DFT results

| compound | symmetry | case | theory | remark | strain-induced change in total energy [meV/atom] | average in-plane normal stress (+ tensile, − compressive) [GPa] |
|---|---|---|---|---|---|---|
| zirconium platinum selenide ZrPt₃Se₈ | P2/m | (001) plane strained biaxially by +0.8% | vdW-DF | doubtful: it relaxed to a cell whose proportions differ from the given one's by over 8% | 1.193 | 0.922 |
| B1 MgSe | - | (111) plane strained biaxially by -1.2% | PBE+D4 | - | 2.734 | -1.806 |
| Al2SnO5 | Cmcm | +0.8% biaxial strain in the (001) plane | rigid-ion Morse (force field) | - | 1.466 | 2.722 |
| aluminum nitride AlN | Fm-3m | +2% (111) biaxial strain, out-of-plane dimension fixed | DFT-PBEsol | - | 14.24 | 13.42 |